First-principles data

According to PBEsol, the (001) surface of K2NiF4-type Ca2SiO4 (I4/mmm) (17.4 Å film) has a CBM depth below vacuum of 0.9 eV.

According to GAM, In2PSb (P-1) has a DOS within ~0.4 eV of E_F of 0.309 states/eV per atom.